{"compound": "β-silicon nitride", "system": "Pt_i, charge -1, spin 1/2, about C3h symmetry, nucleus: N with 3 Si at 1.72 to 1.76 Å, 2.93 Å from the atom with the most spin, mean of 6 alike", "method": "HSE06", "remark": "this charge is never the stable one", "p contribution to the site's PAW-sphere spin magnetisation [electrons]": 0.017}
{"compound": "monoclinic hafnium oxide", "system": "Ti_Hf, charge +1, spin 1/2, about C1 symmetry, nucleus: O with 1 Ti at 1.88 Å and 2 Hf at 2.16 to 2.21 Å, 2.6 Å from the atom with the most spin", "method": "HSE06", "p contribution to the site's PAW-sphere spin magnetisation [electrons]": 0.074}
{"compound": "α-quartz silica", "space_group": "P3_221, No. 154", "system": "C_O–Sn_Si center, charge -1, spin 1/2, about C1 symmetry, nucleus: O with 2 Si at 1.60 to 1.61 Å, 2.86 Å from the atom with the most spin", "method": "HSE06", "p contribution to the site's PAW-sphere spin magnetisation [electrons]": 0.006}
{"compound": "α-alumina", "space_group": "R-3c, No. 167", "system": "Al_i, charge +2, spin 1/2, about C3 symmetry, nucleus: O with 4 Al at 1.85 to 1.97 Å, 4.34 Å from the atom with the most spin, mean of 3 alike", "method": "HSE06", "remark": "this charge is never the stable one", "p contribution to the site's PAW-sphere spin magnetisation [electrons]": 0.002}
{"compound": "InGaZnO4", "space_group": "P2/m", "system": "Zn on In's site, Ga and Zn ordered in rows, charge +1, spin 1, on the In site with 6 O at a mean 2.19 Å, about Cs symmetry, nucleus: O with 2 Zn at 2.04 to 2.05 Å and 2 In at 2.16 to 2.22 Å, 2.61 Å from the atom with the most spin, mean of 2 alike", "method": "HSE06", "p contribution to the site's PAW-sphere spin magnetisation [electrons]": 0.275}
{"compound": "sinoite (disilicon dinitride oxide)", "system": "C_N–V_O center, charge +2, spin 1/2, about C1 symmetry, nucleus: O with 2 Si at 1.62 Å, 2.81 Å from the atom with the most spin", "method": "HSE06", "p contribution to the site's PAW-sphere spin magnetisation [electrons]": 0.015}
{"compound": "beta-Ga2O3", "space_group": "C2/m", "system": "Mg on Ga's site, charge +1, spin 1, on the Ga site with 6 O at a mean 2.00 Å, about C1 symmetry, nucleus: O with 3 Ga at 1.90 to 2.05 Å, 4.64 Å from the atom with the most spin", "method": "HSE06", "p contribution to the site's PAW-sphere spin magnetisation [electrons]": 0.338}
{"compound": "baddeleyite (zirconia)", "system": "Al_Zr, charge +1, spin 1, about C1 symmetry, nucleus: O with 1 Al at 1.98 Å and 3 Zr at 2.20 to 2.64 Å, 3.05 Å from the atom with the most spin", "method": "HSE06", "remark": "a lower, rearranged state exists", "p contribution to the site's PAW-sphere spin magnetisation [electrons]": 0.074}